First-principles data

| Crystal | Space group | System | Method | Remark | Surface energy per unit area [J/m²] |
|---|---|---|---|---|---|
| TaHf4N4 | I4/m, #87 | (001) surface plane, slab thickness = 4.5 Å | HSE06 | doubtful: it includes the strain energy of another functional's geometry | 1.80 |